DFT-r2SCAN gives LiMgCoNiGe₂ (Pmm2) a density ρ of 5.33 g/cc, an E_hull (compound itself excluded from the hull) of 17 meV per atom, a cohesion energy of 3.69 eV/atom and an electronic density of states at the Fermi level N(E_F) of 0.34 per eV per atom.

vdW-DF-cx predicts that Rb4Ge2Sb2OS7Br2 (P1) has a density ρ of 3.64 g/cc and an E_hull (compound itself excluded from the hull) of 45 meV per atom.

DFT-r2SCAN predicts that TaNbO₃F₃ (Cc) has a density ρ of 5.04 g/cc, an E_hull (compound itself excluded from the hull) of 22 meV per atom, a cohesion energy of 6.39 eV/atom and an electronic density of states at the Fermi level N(E_F) of 0.22 per eV per atom.

r2SCAN+rVV10 gives CuSiB₆ (Cmce) a density ρ of 3.66 g/cc, an E_hull (compound itself excluded from the hull) of 56 meV per atom and a cohesion energy of 5.82 eV/atom.

r2SCAN+rVV10 predicts that Cs₂Pt₃Se₄ (Fmmm) has a density ρ of 7.56 g/cc, an E_hull (compound itself excluded from the hull) of -9 meV per atom and a cohesion energy of 4.23 eV/atom.

DFT-r2SCAN gives HfTa₂Sn (P4₂/mmc) a density ρ of 14.10 g/cc, an E_hull (compound itself excluded from the hull) of 150 meV per atom, a cohesion energy of 6.47 eV/atom and an electronic density of states at the Fermi level N(E_F) of 1.28 per eV per atom.

DFT-r2SCAN gives TiTaVC3 (P3m1) a density ρ of 8.67 g/cc, an E_hull (compound itself excluded from the hull) of 63 meV per atom, a cohesion energy of 7.44 eV/atom and an electronic density of states at the Fermi level N(E_F) of 0.31 per eV per atom.

r2SCAN+U gives RbNi₂CoO₆ (C2/m) a density ρ of 4.40 g/cc and an E_hull (compound itself excluded from the hull) of -36 meV per atom.

In experiments on IrSbS (P213), the density is 10.45 g/cm³ (pyrite type, 298 K, ordered, X-ray density). r2SCAN+rVV10 predicts that ullmannite-type IrSbS has a density ρ of 10.37 g/cc, an E_hull (compound itself excluded from the hull) of -119 meV per atom and a cohesion energy of 5.09 eV/atom.

DFT-r2SCAN gives ScZr4C4O (R3m) a density ρ of 6.13 g/cc, an E_hull (compound itself excluded from the hull) of 38 meV per atom, a cohesion energy of 7.44 eV/atom and an electronic density of states at the Fermi level N(E_F) of 0.12 per eV per atom.

DFT-r2SCAN gives Sc₂ThO₄ (Cmcm) a density ρ of 7.25 g/cc, a cohesion energy of 7.04 eV/atom and an electronic density of states at the Fermi level N(E_F) of 0.464 per eV per atom.

MS2 gives BaYAlTiO₆ (Pc) a density ρ of 5.79 g/cc.

DFT-r2SCAN gives Ir2CoGa (Fm-3m) a density ρ of 15.98 g/cc, an E_hull (compound itself excluded from the hull) of 33 meV per atom, a cohesion energy of 5.64 eV/atom and an electronic density of states at the Fermi level N(E_F) of 1.02 per eV per atom.

DFT-r2SCAN gives Y2O2Te (C2/c) a density ρ of 5.77 g/cc, an E_hull (compound itself excluded from the hull) of -110 meV per atom and a cohesion energy of 6.50 eV/atom.

DFT-r2SCAN gives Sc₂Hf₃N₄ (P3̄m1) a density ρ of 9.84 g/cc, an E_hull (compound itself excluded from the hull) of 11 meV per atom, a cohesion energy of 7.03 eV/atom and an electronic density of states at the Fermi level N(E_F) of 0.34 per eV per atom.

r2SCAN+rVV10 gives ZnIn2SnAs4 (I-4) a density ρ of 5.59 g/cc, an E_hull (compound itself excluded from the hull) of 2 meV per atom and a cohesion energy of 3.14 eV/atom.

r2SCAN+rVV10 predicts that MgZnO₂ (Pnma) has a density ρ of 5.32 g/cc and a cohesion energy of 4.55 eV/atom.

r2SCAN+rVV10 predicts that BiInSnGeTe6 (R3) has a density ρ of 6.29 g/cc, an E_hull (compound itself excluded from the hull) of 27 meV per atom and a cohesion energy of 3.01 eV/atom.

In the lab, KNbO3 (Amm2) shows a density of 4.64 g/cm³ (298 K). DFT-r2SCAN predicts that rhombohedral KNbO3 (R3m) has a density ρ of 4.59 g/cc and a cohesion energy of 5.94 eV/atom.

DFT-r2SCAN predicts that Gd8Sc8W7TeO48 (P1) has a density ρ of 7.10 g/cc, an E_hull (compound itself excluded from the hull) of -9 meV per atom and a cohesion energy of 6.78 eV/atom.

r2SCAN+rVV10 gives Cs₂HgGeSe₄ (C2/c) a density ρ of 5.23 g/cc, an E_hull (compound itself excluded from the hull) of -3 meV per atom and a cohesion energy of 3.01 eV/atom.

r2SCAN+U gives TlTiVO₅ (Pna2₁) a density ρ of 5.22 g/cc and an E_hull (compound itself excluded from the hull) of 1 meV per atom.

DFT-r2SCAN predicts that MgHfAuB₃ (P3̄m1) has a density ρ of 10.07 g/cc, an E_hull (compound itself excluded from the hull) of 104 meV per atom, a cohesion energy of 5.65 eV/atom and an electronic density of states at the Fermi level N(E_F) of 0.11 per eV per atom.

DFT-r2SCAN gives ScAg7As (P4/nmm) a density ρ of 9.04 g/cc, an E_hull (compound itself excluded from the hull) of 86 meV per atom, a cohesion energy of 3.27 eV/atom and an electronic density of states at the Fermi level N(E_F) of 0.28 per eV per atom.

DFT-r2SCAN gives Ca₄Sc₃N₅ (P3̄m1) a density ρ of 3.04 g/cc, an E_hull (compound itself excluded from the hull) of 88 meV per atom, a cohesion energy of 5.15 eV/atom and an electronic density of states at the Fermi level N(E_F) of 0.11 per eV per atom.

DFT-r2SCAN gives Ag2InGaTe2Se2 (Pc) a density ρ of 5.75 g/cc, an E_hull (compound itself excluded from the hull) of 18 meV per atom and a cohesion energy of 3.01 eV/atom.

r2SCAN+U predicts that NbWO₅ (C2/c) has a density ρ of 6.91 g/cc and an E_hull (compound itself excluded from the hull) of 32 meV per atom.

r2SCAN+rVV10 predicts that Mg₃GeSe₄ (P4/nmm) has a density ρ of 4.61 g/cc, an E_hull (compound itself excluded from the hull) of 37 meV per atom and a cohesion energy of 3.67 eV/atom.

DFT-r2SCAN gives CaGeN₂ (Pca2₁) a density ρ of 4.33 g/cc, an E_hull (compound itself excluded from the hull) of -141 meV per atom and a cohesion energy of 4.69 eV/atom.

r2SCAN+rVV10 gives Rb₃NaCuSiAs₃ (P6̄) a density ρ of 3.81 g/cc, an E_hull (compound itself excluded from the hull) of 80 meV per atom and a cohesion energy of 2.86 eV/atom.

DFT-r2SCAN gives Ir₂B₃ (P6₃/mmc) a density ρ of 13.63 g/cc, an E_hull (compound itself excluded from the hull) of 64 meV per atom, a cohesion energy of 6.71 eV/atom and an electronic density of states at the Fermi level N(E_F) of 0.21 per eV per atom.

In the lab, Cr2WO6 (P42/mnm) shows a density of 6680 kg/m³. r2SCAN+U gives inverse trirutile Cr2WO6 (P42/mnm) a density ρ of 6.81 g/cc and an E_hull (compound itself excluded from the hull) of -19 meV per atom.